DFT results

WS2:Ta ([Ta] = 10^20.54 cm⁻³, growth temperature 1100 °C, anion share 0.6) | HSE06 with charged-cell correction | acceptor level above the valence band maximum 0.189 eV
zirconium on fourteen monolayers of aluminum nitride on GaN at a strain of −2.4% with indium in atomic plane 2 of the channel | Our DFT code (LDA) (remark: planes in order from the GaN) | smallest buckling amplitude among the nitride planes 0.57 Å | depth of the channel electron gas 3.40 Å | energy spacing of the quantised sub-bands 1.16 eV
CoAu2O2 (#164) | r2SCAN | magnetization M 0.00 μ_B/atom
NaPt(10-10) (#187) | PBE | surface energy σ 0.18 J/m²
BaRu2Sb2 (#139), no spin | r2SCAN | V/N 24.6 Å³/atom
1T-GeTe2 (P-3m1) | r2SCAN+rVV10 | volumetric mass density 6.40 g/cc | energy above the convex hull of competing phases 128 meV atom⁻¹ | cohesive energy 2.94 eV per atom | N(EF) 0.61 per eV per atom
magnesium indium selenide (#74) | HSE06+D3 | computed band gap Eg 1.14 eV
Ag2ZrBr6 (#148) | r2SCAN+rVV10 | V/N 28.3 Å³/atom
BaTaSbO5 (Pnma) | r2SCAN | Wulff-averaged surface energy 0.57 J/m² | surface area fraction of the dominant form on the equilibrium crystal shape 47 % | equilibrium crystal shape (ECS) flatness 1.98 | elongation ratio of the Wulff shape 1.15 | equilibrium crystal shape (ECS) sphericity Ψ 0.81 | formation energy at a particle size of 5 nm -2.579 eV per atom
BaTa2V2O11 (#166), neutral vacancy on the O sublattice | r2SCAN | ΔM_tot per vacancy 0.00 Bohr magnetons
Pd5InP(1 0 0) (#123) | RPBE | ΔE_H (RPBE) -0.05 eV | ΔE_S (RPBE) -0.91 eV | RPBE adsorption energy difference E_ads(H) − E_ads(S) 0.86 eV
MgZnO2 (R-3m) | r2SCAN | bulk modulus B 179 GPa
Ir2GeSi (P21/m) | r2SCAN | magnetization M 0.00 μ_B/atom
La2PTe (R-3m) | PBE | computed band gap Eg 0.00 eV
Y2CdS4 thiospinel(1 0 0) | r2SCAN+rVV10 | surface energy σ 0.80 J/m²
FrGaF4 (#88) | r2SCAN | volumetric mass density 4.74 g/cc | energy above the convex hull of competing phases 75 meV atom⁻¹
tetragonal tin monoxide | r2SCAN+rVV10 | magnetization M 0.00 μ_B/atom
ThCr2Si2-type YIr2Si2(0 0 1) | PET-MAD (on structures that it relaxed, not DFT) | energy barrier for dissociating gaseous N2 on the surface from a machine learning force field (MLFF), with structures optimised by the same model 0.00 eV | MLIP activation barrier Ea for dissociation of adsorbed N2 at MLIP-optimized geometries 0.31 eV
Pd3Au in the L1_2 structure at gold richness 1 | Our DFT code (PBE, five facets) | avg. workfunction 5.22 eV | work function variability 10 meV | avg. surface stress 0.417 N/m
BaBr2·2H2O (P4/nmm) | DD-r2SCANH with spin-orbit coupling | computed band gap Eg 7.01 eV
PtTe4 (#12) | r2SCAN+D4 | volumetric mass density 7.51 g/cc | energy above the convex hull of competing phases 148 meV atom⁻¹ | N(EF) 0.39 per eV per atom
Zr2ON2 (C2/m) | r2SCAN | V/N 12.2 Å³/atom
LaAlSi (#129) | r2SCAN | formation energy per atom -0.49 eV per atom
SnOBr2 (#12) | r2SCAN+rVV10 | V/N 24.1 Å³/atom
strained GaIn3As3Sb with ε = −1% | VASP (HSE06, coarse mesh) | log10 of the phononless electron Auger coefficient -26.27 cm⁶/s | log10 of the phononless hole Auger coefficient -26.23 cm⁶/s | lowest indirect valley (X or L) energy above the direct valley 0.519 eV
PtGa (P63/mmc), (21-30) surface | r2SCAN | surface energy σ 1.24 J/m²
ZrReP (#189) | r2SCAN | volumetric mass density 11.00 g/cc | energy above the convex hull of competing phases 87 meV atom⁻¹ | cohesive energy 6.49 eV per atom | N(EF) 0.51 per eV per atom
Pr2Pd3Ge5 (#72) | r2SCAN | V/N 19.2 Å³/atom
BAs:Be ([Be] = 10^18.78 cm⁻³, growth temperature 900 °C, anion share 0) | HSE (25% exact exchange, 33% in cubic BN) defect energies in mass action (remark: in holes, at the solubility limit) | base-10 logarithm of the doping limit per cm³ 19.08
TiC on 2.1 nm HfO2 and 0.5 nm SiO2, cap plane with 1 Sc and 2 Zr, oxygen plane with 3 vacant, contact plane with 4 vacant, second plane with 3 N and 1 O | Our DFT code (PBE) | gate threshold voltage 0.679 V | common logarithm of the gate leakage current per unit area -6.52 A/cm² | channel charge per unit area 0.627 10¹²/cm² | effective work function 4.88 eV | interface separation work (W_sep) 9.06 J/m²
Sr2PtH6 (#64), element: H, temperature: 600, vacancies: 2 | PET-MAD, by classical dynamics (remark: an upper limit) | base-10 logarithm of the hydrogen tracer diffusivity D* (or its upper bound) at 600 K and 2% vacancies on the H sublattice, by MD using a universal MLIP -7.83 cm²/s | log10 partial ionic conductivity of hydrogen at 600 K with 2% of H sites unoccupied (MD with a universal ML force field, value or upper bound) -2.63 S/cm
LaPtSb (#216) | r2SCAN | minimum swap energy ΔE_swap over pairs of unlike atoms 4.51 eV